{"formula": "Mo diffusion along the Σ3 (112)[1-10] symmetric tilt grain boundary in fcc Rh", "xc": "r2SCAN meta-GGA", "remark": "this method missed its lab check", "segregation energy from its most stable site in bulk Rh (negative if bound) [eV]": -0.07}